DFT results

Mg3La4 in Cmmm, neutral Mg vacancy (site 1 of 2), 28-atom cell, Mg-rich by r2SCAN+SOC (remark: doubtful: it includes the strain energy of another functional's geometry) → ΔE<sub>f</sub> 0.95 eV
TeOSe in P2<sub>1</sub>/m, Sb<sub>Se</sub> center, 1-in-8 replacement by rVV10 → net spin magnetization integrated over the cell 1 μ_B, largest atomic spin magnetic moment 0.341 μ_B
HfTiMo<sub>2</sub>N<sub>4</sub> in C2/m, neutral V<sub>Hf</sub> center, 32-atom supercell by DFT-HSE06 → electronic density of states near the Fermi level (within about 0.4 eV) 0.353 states/eV per atom
Mg<sub>3</sub>PtPd<sub>2</sub>Zn<sub>3</sub> in P-62m by MS2 → electronic density of states near the Fermi level (within about 0.4 eV) 0.335 states/eV per atom
Mg3Rh3In in R-3m, Ir substituting for Rh, 1 in 12 by HSE12 → electronic density of states near the Fermi level (within about 0.4 eV) 0.201 states/eV per atom
SnGe<sub>5</sub>N<sub>8</sub> in I-4 by DFT-HSE06 → calculated maximum gap around the Fermi energy 2.836 eV, calculated energy separation between the highest filled and lowest empty states 2.836 eV
AgAlSSe in I2<sub>1</sub>2<sub>1</sub>2<sub>1</sub>, Ge<sub>Al</sub> center, 1-in-8 replacement by DFT-HSE06 → calculated maximum gap around the Fermi energy 1.479 eV, calculated energy separation between the highest filled and lowest empty states 0.000 eV
CsKOs<sub>2</sub>F<sub>12</sub> in R-3m by DFT-PBEsol (remark: doubtful: two programs disagree under PBEsol) → refractive index at 193 nm 1.488
L12 ScGa<sub>3</sub> in Pm-3m, Sn<sub>Ga</sub> center, 1-in-24 replacement by DFT-PBEsol → energy of substitution 0.53 eV
W<sub>2</sub>SeTe<sub>3</sub> in Cm by r2SCAN+rVV10 → mean spacing of neighbouring layers 7.026 angstrom
Ag<sub>2</sub>Cu<sub>7</sub> in R-3, (11-20) face, 9.1-Å-thick slab by DFT-PBEsol (remark: doubtful: the k-mesh, or the interpolation on it, may be too coarse) → work function φ 4.59 eV
MgCd6ZnSe8 in P-42m, Sb substituting for Se (next to 3 Cd and 1 Mg), 1 in 16 by r2SCAN+D4 (remark: doubtful) → net spin magnetization integrated over the cell 0.333 μ_B, largest atomic spin magnetic moment 0.108 μ_B
SrCaRu2O6 in Amm2, P substituting for O (site 2 of 4), 1 in 18 by r2SCAN+rVV10 (remark: doubtful: it includes the strain energy of another functional's geometry) → energy of substitution 5.24 eV
SrCaGeS4 in Fdd2 by PET-OMat-S (machine-learned potential) → transverse sound velocity v<sub>t</sub> of the polycrystalline aggregate 2.568 km/s, Debye characteristic temperature from elastic data 285.4 K
Cr<sub>8</sub>Rh in I4/mmm, (101) face, 8.1-Å-thick slab by r2SCAN+rVV10 → E<sub>surf</sub> 3.70 J/m2
Ru3CoNiAl5 in P4mm, (110) surface, 6.3 Å film by DFT-r2SCAN → electronic density of states near the Fermi level (within about 0.2 eV) 0.708 states/eV per atom